Calculated properties

ωB97M-V/C-PCM//B3LYP-D4 run on oxidation of the Ge–H bond in the SiGe cluster model GeH2(SiH3)–H by H2O2 in aqueous solution, 3 further explicit waters, etchant at 1 mol/L, one-step oxidation (remark: this method missed its lab check; the change with temperature is unreliable; B3LYP-D4 and ωB97M-V disagree, so the saddle may be misplaced; probably too high, as this functional overestimates saddles with a long O-O bond; ωB97M-V's barriers for Ge and SiGe are far above those from measured etch rates) finished: log10 of the Eyring rate per bond in s⁻¹ (80 °C, 1 mol/L of etchant) = -14.3
r2SCAN+rVV10 with PBEsol's Born charges and ε∞ run on rutile TiO2 with 4 Al for Ti and 2 O vacancies in 12 formula units, one quasi-random cell, stress-free, space group Pm, the ideal rutile cell's axes a ≤ b, single domain at 0 K and fixed strain (remark: this method missed its lab check; undoped rutile TiO2 comes out much too soft) finished: permittivity between fields of ±1 MV/cm (along b) = 37.9, polarization induced by 1 MV/cm (along b, in the stiffer sense) = 3.24 μC/cm², energy density stored at 1 MV/cm (along b, in the stiffer sense) = 1.61 J/cm³, polarization induced by 1 MV/cm (along b, in the softer sense) = 3.30 μC/cm², energy density stored at 1 MV/cm (along b, in the softer sense) = 1.64 J/cm³
one-shot HSE06 on r2SCAN+rVV10 orbitals and geometries run on slab model of the monoclinic ZrO2 (011) surface (P21/c, free-standing, 16 cation layers), bare (remark: not checked against measurements) finished: surface energy (mean of both faces) = 1.5 J/m², energy relative to the bulk monoclinic (P21/c) phase = 219.6 meV per cation
HSE06 run on LuNiSn (Pnma, No. 62), r2SCAN structure, axes b < a < c finished: product ρλ of resistivity and mean free path (constant mean free path, along a) = 18.5 ×10⁻¹⁶ Ω m², product ρλ of resistivity and mean free path (constant mean free path, along b) = 12.6 ×10⁻¹⁶ Ω m², product ρλ of resistivity and mean free path (constant mean free path, along c) = 23.8 ×10⁻¹⁶ Ω m², product ρλ of resistivity and mean free path (constant mean free path, from the conductivity's mean over directions) = 17.1 ×10⁻¹⁶ Ω m²
HSE06 on r2SCAN+rVV10 geometries run on zinc blende AlN with Mg on 25% of the cation sites and Mo on 8.33% of the cation sites, stress-free, one quasi-random Al32Mg12Mo4N48 cell (remark: not checked against measurements) finished: energy relative to the wurtzite phase = 9.3 meV per formula unit
HSE06 on r2SCAN geometries run on amorphous 5:1:6 indium-gallium-zinc oxide, Zn atom (bonded to 4 O; 2.42 Å from the defect) at interstitial H (charge -1; as H on metal; nearest metals Ga at 1.6 Å, Ga at 2.4 Å, Zn at 2.4 Å, Zn at 2.9 Å and In at 3.2 Å) (remark: such values missed their lab check; a learned potential made the glass; usually not the lowest form at this charge) finished: quadrupole coupling C_Q of ⁶⁷Zn = 10.6 MHz
PBE0-D3(BJ)//ωB97X-D3(BJ) run on gaseous BHBr2, name: dibromoborane finished: vertical ionization energy = 10.59 eV, adiabatic ionization energy = 10.37 eV
r2SCAN run on copper (Fm-3m, No. 225), unsupported (111) film with a thickness of 0.62 nm, made, 3 atomic layers, with 9 O atoms/nm² adsorbed in an ordered layer on the top face (remark: this method missed its lab check on elements' work functions; magnetic here, unlike the bulk, perhaps spuriously) finished: work function (mean of the top and bottom faces) = 5.81 eV
rev-vdW-DF2 run on solid-phase Co(C5H5)2, molecular crystal, space group P21/c, 2 formula units per primitive cell, hypothetical packing copied from the Fe analogue (remark: this method missed its lab check on differences between like compounds; probably too high, as the crystal has no thermal expansion or disorder; the crystal's vibrations may need more k-points) finished: sublimation entropy at 298 K and 1 bar = 182 J/(mol K)
scalar-relativistic r2SCAN run on an isolated pair of neutral Ir and Bi atoms, lowest electronic state found, positive if the Bi end is positive finished: dipole moment (1 Å apart) = 2.41 D, dipole moment (1.1 Å apart) = 1.85 D, dipole moment (1.2 Å apart) = 1.66 D, dipole moment (1.3 Å apart) = 1.62 D, dipole moment (1.4 Å apart) = 1.50 D, dipole moment (1.5 Å apart) = 0.61 D
r2SCAN ΔSCF on r2SCAN+rVV10 geometries run on clean RuAl(110), Cl atom (bonded to Al and 2 Ru of the surface; one of 2 alike) of reacted SOCl2 (split into OS (on Al and Ru) and 2 × Cl (on Al and Ru)), coverage 1.00 per nm² (remark: its lab check passed, but had no case like this; other products may be lower) finished: core-level Cl 2p3/2 binding energy (from the Fermi level, calibrated to one measured line) = 198.83 eV
transition-state theory on ωB97M-V//PBE0-D3(BJ) with Lindemann falloff run on gas-phase reaction AlH2I → AlI + H2 (remark: this method missed its lab check on main-group rates; the program warned about an electronic state) finished: log10 of the rate constant in s⁻¹ (300 °C, in 100 Pa of N2) = -15.8
RPBE//r2SCAN+rVV10 run on initially clean monoclinic HfO2(-111) with 5.3 HF per nm² adsorbed, removal of one surface atom as H2O(g), 1.31 nm² cell (remark: not checked against measurements; a rebuilt layer, which a real surface needn't reach; an upper bound) finished: removal energy (at the easiest site found, with any ligands taken from the surface) = 0.70 eV
r2SCAN+rVV10 on r2SCAN geometries run on an extra In atom in amorphous Si2N2O, charge +2, Fermi level at mid-gap, mean over cells' lowest sites (remark: not checked against measurements; a learned potential made the glass; the guest binds to a flaw of the glass in some cells) finished: solution energy (against bulk In) = 2.87 eV, solution energy (against a free In atom) = 0.23 eV
PBEsol on rescaled r2SCAN geometries run on tungsten disilicide (I4/mmm, No. 139), unsupported (110) film with a thickness of 0.68 nm, made, 3 atomic layers, with 5.6 N atoms/nm² adsorbed in an ordered layer on the top face, 300 K, current along [1-1-1] (remark: not checked against measurements) finished: ballistic conductance per width = 6.62 G₀/nm, ballistic conductance per cross-sectional area = 0.753 ×10¹⁵ S/m², ratio to the bulk's ballistic conductance per area = 4.49, ratio to the bulk's conductivity (at the same constant relaxation time) = 2.08, ratio to the clean film's ballistic conductance (along the same crystal direction) = 0.897
PBEsol run on wurtzite AlN with Ga on 50% of the cation sites, stress-free, one quasi-random Al24Ga24N48 cell, lowest unconstrained path found for polarization reversal in 48 formula units (remark: not checked against measurements) finished: switching barrier = 102.5 meV per formula unit
one-shot HSE06 on r2SCAN+rVV10 orbitals and geometries run on freestanding (100)-oriented brookite (Pbca) TiO2 film 5 cation layers thick, indexed on a 9.2 × 5.4 × 5.1 Å cell, bare (remark: not checked against measurements; one-shot gaps come out too wide in this compound; the k-mesh can miss a band edge) finished: electron affinity (face with the higher vacuum level) = 4.68 eV, electron affinity (face with the lower vacuum level) = 4.52 eV, theoretical band gap (counting any surface states) = 4.2 eV
r2SCAN with HSE06 band edges run on trigonal lithium niobate, lanthanum dopant on a niobium site, in the growth that favours it most, with chemical potentials relative to the elements of -8.41 eV for La and -7.72 eV for Nb (remark: not converged with the cell's size; not checked against measurements) finished: formation energy with Fermi level at valence band top (charge +3) = 0.83 eV, formation energy with Fermi level at valence band top (charge +2) = 1.73 eV, formation energy with Fermi level at valence band top (charge +1) = 3.40 eV, formation energy with Fermi level at valence band top (charge 0) = 5.18 eV, formation energy with Fermi level at valence band top (charge -1) = 6.50 eV, formation energy with Fermi level at valence band top (charge -2) = 7.97 eV
ωB97M-V//ωB97X-D3(BJ) run on gas-phase dissociative electron attachment e⁻ + TeEt2 → TeEt + C2H5⁻ (remark: not checked against measurements) finished: thermochemical threshold energy at 0 K = 2.35 eV
harmonic transition-state theory on rev-vdW-DF2 run on reaction Sc(Cp)* → Sc(cyclo[CCHCHCHCH])* + H* on Al/Sc-terminated Al3Sc(111) (remark: this method missed its lab check on barriers) finished: log10 of the forward rate constant in s⁻¹ (200 °C) = 2.2, log10 of the forward rate constant in s⁻¹ (300 °C) = 4.0, log10 of the forward rate constant in s⁻¹ (400 °C) = 5.3, log10 of the backward rate constant in s⁻¹ (300 °C, per site at unit coverages) = 4.8
LAK + Boltzmann transport with a constant mean free path run on full-Heusler LuPd2Sn, r2SCAN structure (remark: not checked against measurements) finished: transverse orbital magnetoresistance Δρ/ρ (averaged over three axes, with field times mean free path at 100 T nm) = 1.1 %, transverse orbital magnetoresistance Δρ/ρ (averaged over three axes, with field times mean free path at 1000 T nm) = 32 %, longitudinal orbital magnetoresistance Δρ/ρ (averaged over three axes, with field times mean free path at 100 T nm) = 0.76 %, longitudinal orbital magnetoresistance Δρ/ρ (averaged over three axes, with field times mean free path at 1000 T nm) = 21 %
B2GP-PLYP-D3(BJ)//ωB97X-D3(BJ) run on Sn(NCO)3⁻ formation through loss of neutral NCO in DEA to gaseous Sn(NCO)4 (remark: not checked against measurements) finished: thermochemical threshold energy at 0 K = -0.77 eV
ωB97M-V//r2SCAN+rVV10 run on CF3COOH on 2×1-reconstructed Si0.5Ge0.5(100) with both atoms of each dimer capped by one H, coverage 0.82 per nm², intact (remark: not checked against measurements; one random arrangement of the alloy; at best metastable, as a reacted form is lower in r2SCAN+rVV10) finished: adsorption energy (negative if bound) = -0.41 eV
r2SCAN-D4//PBE0-D3(BJ) run on gas-phase reaction TaH(NMe2)4 → Ta(NMe2)3 + HNMe2 (remark: not checked against measurements) finished: reaction enthalpy at 298 K = 240.8 kJ/mol
transition-state theory on optB88-vdW//r2SCAN+rVV10 run on clean TiN(100), bis(ethylbenzene)molybdenum adsorbed on a full inhibitor layer of trimethoxy(propyl)silane (bound by Si(nPr)(OMe)3 → SiC5H13O2* + CH3O*; 1.7 per nm²), 1.78 nm² cell, gas at 10 Pa (remark: not checked against measurements; with estimated vibrations) finished: log10 of the equilibrium fractional coverage by the intact molecule, ignoring reactions (250 °C) = -7.3
scalar-relativistic r2SCAN run on V + Tl system (two neutral atoms in free space), lowest electronic state found, head-on collision, by centre-of-mass energy (remark: not checked against measurements; r2SCAN's free V atom has a configuration that isn't the lowest in CCSD(T); lacks spin-orbit coupling, which matters here) finished: distance of closest approach (at 1 eV) = 2.065 Å, distance of closest approach (at 3 eV) = 1.935 Å, distance of closest approach (at 10 eV) = 1.709 Å, distance of closest approach (at 30 eV) = 1.446 Å, distance of closest approach (at 100 eV) = 1.144 Å
ωB97M-V without VV10//ωB97X-D3(BJ) run on gaseous AlH2(PH3), name: dihydrido(phosphine)aluminium finished: dipole moment = 3.69 D
ωB97M-V without VV10//ωB97X-D3(BJ) run on gaseous hfac, name: the neutral radical of the hexafluoroacetylacetonato ligand finished: dipole moment = 1.73 D
RPBE//rev-vdW-DF2 run on reaction Rh(acac)(CO)2* → Rh(CH3C(O)CHC(CH2)O)(CO)2* + H* on Rh(211), acac: acetylacetonate (remark: this method puts whole depositions too far uphill) finished: reaction energy (each species adsorbed separately) = 0.03 eV
r2SCAN run on a-InGaZnO4 (cooling rate 3 K/ps), O atom (bonded to 1 In and 3 Ga; 3.65 Å from the defect) at an O vacancy holding one H (charge +1; as H on metal; the missing O was bonded to 3 In and 1 Zn; nearest metals In at 2.1 Å, In at 2.1 Å, In at 2.5 Å, Zn at 2.7 Å and Ga at 3.1 Å) (remark: such values missed their lab check; a learned potential made the glass) finished: quadrupole coupling C_Q of ¹⁷O = -2.71 MHz, field-gradient asymmetry η = 0.27
rev-vdW-DF2//r2SCAN+rVV10 run on low-cristobalite SiO2(101) with 4.9 single silanol groups per square nanometre, reaction Hf-O-H* + ZrCl4 → Hf-O-ZrCl3* + HCl (next cycle's ligand exchange; following O-H* + HfCl4 → O-HfCl3* + HCl and then O-HfCl3* + H2O → O-HfCl2(OH)* + HCl and then O-HfCl2(OH)* + H2O → O-HfCl(OH)2* + HCl and then O-HfCl(OH)2* + H2O → O-Hf(OH)3* + HCl; the grafted Hf is bonded to one O and one OH of the surface), 1.63 nm² cell (remark: r2SCAN+rVV10 missed its lab check on barriers; a lower path may exist) finished: transition-state energy (relative to the separated reactants) = -0.58 eV, reverse barrier (from the adsorbed products) = 0.01 eV
PBEsol on HSE06 geometries run on β-silicon nitride, pair made of a phosphorus dopant on a silicon site and the hydrogen interstitial, charge -1, spin 1/2, about C1 symmetry, nucleus: N with 3 Si at 1.72 to 1.74 Å, 3.0 Å from the atom with the most spin (remark: this charge is never the stable one) finished: isotropic ¹⁴N hyperfine coupling a = 3.86 MHz, axial ¹⁴N hyperfine coupling b (A∥ = a + 2b) = 1.92 MHz, quadrupole coupling eQVzz/h of ¹⁴N = -2.26 MHz, net spin on the atom (in its Voronoi cell) = 0.046 electrons